{"formula": "methylated a-SiO2 representing SiOCH, with surface densities of 2.8 nm⁻² for Si-CH3 and 1.4 nm⁻² for OH", "case": "reaction O-H* + WF6 → O-WF5* + HF, 1.45 nm² cell, gas at 10 Pa", "xc": "transition-state theory on HSE06-D3(BJ)//r²SCAN+rVV10", "remark": "r2SCAN+rVV10 missed its lab check on sticking probabilities; one patch of a glass that a learned potential made; the slab may have a lower form", "log10 of the net rate per site in s⁻¹, ignoring competing reactions (150 °C)": -5.7, "log10 of the net rate per site in s⁻¹, ignoring competing reactions (250 °C)": -4.7, "log10 of the net rate per site in s⁻¹, ignoring competing reactions (350 °C)": -4.0, "log10 of the net rate per site in s⁻¹, ignoring competing reactions (450 °C)": -3.5}